DFT results

RbFeCl4 (No. 123) by DFT-LDA → theoretical Eg 0.27 eV
Ga3PAs2 (No. 119), lattice parameters set to Al3PAs2 values by mBJ → theoretical Eg 1.70 eV
KTaO3 (R3m) by HSE06 hybrid DFT → theoretical Eg 3.47 eV; vs expt.: KTaO3 (Pm-3m): band gap 3.5 eV (n-type)
Ba2SrPBi (No. 123) by HSEsol → theoretical Eg 0.00 eV
HfSn3S5Se3 (No. 6), lattice parameters set to TiSn3S5Se3 values by r2SCANh (remark: doubtful: the step to a band edge, which was taken from another method's bands, may not hold here) → theoretical Eg 0.41 eV
Pt4Zn3Ga3 (P2/m), +1.6% biaxial strain in the (001) plane by GGA-PBE → theoretical Eg 0.00 eV
h-BN, ε_[1-100] = +1.6%, uniaxial by PBE0 → theoretical Eg 5.49 eV; vs expt.: unstrained BN (hexagonal (α-BN), P63/mmc): band gap 6.0 eV (approximate)
Y2InN3 (No. 139) by GGA-PBE → theoretical Eg 0.83 eV